Relaxed structures from a DFT study of these cases:
- solid Cr(C8H12BN)(CO)3 (C8H12BN has SMILES C1=CB2CCCCN2C=C1); molecular crystal
- gaseous Cr(C8H12BN)(CO)3 (C8H12BN has SMILES C1=CB2CCCCN2C=C1)

They can include metastable forms, forms that only their symmetry keeps from distorting, and reference structures, such as a clean host or a free molecule. Many lattices were held, and may come from another functional.

The crystal (Cr(C8H12BN)(CO)3), relaxed in rev-vdW-DF2 with the lattice free:
{"group": "P2_1/c", "cell": {"a": 7.958, "b": 11.032, "c": 13.709, "beta": 110.09}, "sites": [["B", "4e", 0.1373, 0.2276, 0.2056], ["C", "4e", 0.0345, 0.2408, 0.0854], ["C", "4e", 0.0783, 0.5577, 0.285], ["C", "4e", 0.112, 0.5418, 0.4003], ["C", "4e", 0.1368, 0.6644, 0.4557], ["C", "4e", 0.1602, 0.1216, 0.3723], ["C", "4e", 0.3081, 0.1916, 0.4291], ["C", "4e", 0.3085, 0.2068, 0.7702], ["C", "4e", 0.3254, 0.5686, 0.8006], ["C", "4e", 0.384, 0.2231, 0.8779], ["C", "4e", 0.3988, 0.5672, 0.1249], ["C", "4e", 0.4155, 0.0806, 0.184], ["Cr", "4e", 0.3661, 0.0942, 0.3037], ["H", "4e", 0.0016, 0.5082, 0.5896], ["H", "4e", 0.0054, 0.1627, 0.5646], ["H", "4e", 0.0538, 0.0301, 0.7443], ["H", "4e", 0.102, 0.0544, 0.4098], ["H", "4e", 0.1278, 0.2135, 0.0452], ["H", "4e", 0.1764, 0.6514, 0.5406], ["H", "4e", 0.1947, 0.6006, 0.2729], ["H", "4e", 0.2321, 0.015, 0.9329], ["H", "4e", 0.2478, 0.7126, 0.4417], ["H", "4e", 0.3695, 0.1751, 0.5122], ["H", "4e", 0.3776, 0.1457, 0.7338], ["H", "4e", 0.4949, 0.6749, 0.576], ["N", "4e", 0.0783, 0.1373, 0.2657], ["O", "4e", 0.246, 0.5465, 0.0801], ["O", "4e", 0.2957, 0.6734, 0.7948], ["O", "4e", 0.4494, 0.0732, 0.1071]]}

A free molecule (1 B, 11 C, 1 Cr, 12 H, 1 N and 3 O atoms), relaxed in rev-vdW-DF2:
29
pbc="F F F"
H 3.18 -0.196 0.171
H 2.265 -0.782 -1.202
H 2.719 2.124 -0.34
H 2.997 1.398 -1.926
H 0.953 2.798 -2.025
H 0.471 1.097 -2.173
H 0.383 2.834 0.362
H -1.019 2.269 -0.59
H 1.3 -2.375 1.261
H -0.677 -2.414 2.754
H -2.229 -0.457 2.867
H -1.871 1.519 1.382
O -3.366 0.215 -1.496
O 0.03 -2.077 -2.408
O -2.928 -3.477 0.309
C -2.515 -0.275 -0.856
C -0.451 -1.684 -1.415
C -2.24 -2.531 0.242
B 1.001 -0.236 0.502
C 2.263 -0.006 -0.414
C 2.316 1.388 -1.061
C 0.917 1.838 -1.486
C 0.007 2.016 -0.28
C 0.68 -1.477 1.327
C -0.44 -1.522 2.17
C -1.339 -0.418 2.239
C -1.168 0.685 1.391
N -0.056 0.792 0.558
Cr -1.185 -1.044 0.137
